{"compound": "PoS2Sn6Te3", "space_group": "C2/m, monoclinic", "system": "+2.25% uniaxial strain along [010]", "method": "SOGGA", "remark": "doubtful", "589 nm refractive index": 3.502}
{"compound": "ScTiRu6B", "space_group": "I-4m2", "method": "DFT-PBEsol", "remark": "doubtful: two programs disagree under PBEsol", "589 nm refractive index": 3.683}
{"compound": "Co3IrSb4Ti4", "space_group": "P-43m, cubic", "method": "DFT-HSE06", "remark": "doubtful: two programs disagree under PBEsol", "589 nm refractive index": 4.699, "optical constant k at λ = 589 nm": 0.078}
{"compound": "TiMoNiRu5", "space_group": "Pmm2", "method": "DFT-r2SCAN", "remark": "doubtful: two programs disagree under PBEsol", "589 nm refractive index": 3.854, "optical constant k at λ = 589 nm": 5.275, "optical constant k at λ = 193 nm": 2.620}
{"compound": "B3In2N3P2", "space_group": "I-4m2, tetragonal", "method": "DFT-PBEsol", "remark": "doubtful", "589 nm refractive index": 1.657, "optical constant k at λ = 589 nm": 3.288}
{"compound": "K2SnSeTe", "space_group": "P21/m", "method": "r2SCAN50", "589 nm refractive index": 2.327, "optical constant k at λ = 589 nm": 0.000, "193 nm refractive index": 2.033, "optical constant k at λ = 193 nm": 1.113}
{"compound": "alpha-CTa2", "space_group": "P-3m1, trigonal", "system": "+3.38% shear strain between [1-100] and [0001]", "method": "DFT-PBEsol", "589 nm refractive index": 3.381, "193 nm refractive index": 2.133}